First-principles data

RPBE on r2SCAN geometries gives substitutional Al on the Hf site in amorphous Hf41Si11N48 (mean value over the sites sampled) (remark: not checked against measurements; a learned potential made the glass; some hops end in hardly any well; sites were chosen for an easy hop of the host's atom) an energy barrier for hopping into an adjacent Hf vacancy of 0.62 eV.

PBEsol on r2SCAN geometries gives Mo on Hf's site in amorphous Hf41Si11N48 (mean over sites) (remark: not checked against measurements; a learned potential made the glass; the electronic state varies in some hops; sites were chosen for an easy hop of the host's atom) an energy barrier for hopping into an adjacent Hf vacancy of 1.74 eV.